First-principles data

formula  space group  system  method  remark  result
barium hexafluoronickelate(IV)  -  slab model of the (11-20) surface, about 11 Å thick, with Cl for the outermost F  HSE06  doubtful: the run may have ended in a false, metastable or unconverged electronic or spin state  magnetic moment 0.10 μB per atom
Cd7Se3Te4  R3m  bismuth substituting for tellurium (Bi_Te) (site 2 of 4), 1 in 12  MS-PBEl  doubtful: the moment doesn't fit the electron count, so bands are partly filled on this k-mesh  theoretical E_LUMO − E_HOMO 0.000 eV
TiCuAl2  R-3m  -  PBEsol  without LO-TO splitting  ω_max(Γ) 336 cm^-1
Sc3Ta2NbC6  C2/m  (010) surface, 14.3 Å film  r2SCAN+SOC  -  E_vac − E_F 3.76 eV
Mg2YAg  Imm2  -  PBEsol  -  Debye temperature from elastic constants 284.2 K
ZrTiFe2(110) surface  P4/mmm  8.5 Å film  HSE06  -  theoretical band gap 0.00 eV
Sr3YRhO6  R-3c  -  r2SCAN  -  theoretical maximum gap around the Fermi energy 2.629 eV; theoretical E_LUMO − E_HOMO 2.629 eV
Fe7GaAl4(10-10) surface  P-3m1  10.5 Å film  HSE06  -  magnetic moment 1.53 μB per atom